bare α-Al2O3 (0001) substrate, Ga atom (bonded to 3 Cl, and to 3 O of the surface) of intact adsorbed GaCl3, coverage 0.73 per nm² | r2SCAN+rVV10 | internuclear distance of the gallium-chlorine bond 2.39 Å | length of the Ga-O bond to the substrate 1.98 Å | perpendicular height above the outermost heavy atom of the adsorbate-free substrate 1.2 Å